SrPtIn4 (Cmcm), r2SCAN structure, axes a < c < b by r2SCAN + Boltzmann transport with a constant mean free path (remark: this method missed its lab check; a component's sign depends on the scattering that is assumed; the bands' parts of the mean Hall coefficient nearly cancel, so unequal scattering could change even its sign) => initial slope dρ_H/dB of the ordinary Hall resistivity for B ∥ a at 295 K (negative if electron-like) -0.732 ×10⁻¹⁰ m³/C, ordinary R_H (B ∥ b, B → 0, 295 K) 0.897 ×10⁻¹⁰ m³/C, low-field ordinary Hall coeff. (295 K, B ∥ c, n-type negative) 2.43 ×10⁻¹⁰ m³/C, ordinary Hall effect (OHE) coefficient averaged over orientations at 295 K (weak field, negative for electrons) 0.864 ×10⁻¹⁰ m³/C
HfGa (Pbcm), r2SCAN structure, axes c < b < a by HSE06 + Boltzmann transport with a constant relaxation time (remark: the same calculation in r2SCAN missed its lab check on Hall coefficients for a constant mean free path; so anisotropic that a polycrystal's value can lie far from the mean) => initial slope dρ_H/dB of the ordinary Hall resistivity for B ∥ a at 295 K (negative if electron-like) -6.25 ×10⁻¹⁰ m³/C, ordinary R_H (B ∥ b, B → 0, 295 K) 4.20 ×10⁻¹⁰ m³/C, low-field ordinary Hall coeff. (295 K, B ∥ c, n-type negative) -5.87 ×10⁻¹⁰ m³/C, ordinary Hall effect (OHE) coefficient averaged over orientations at 295 K (weak field, negative for electrons) -2.64 ×10⁻¹⁰ m³/C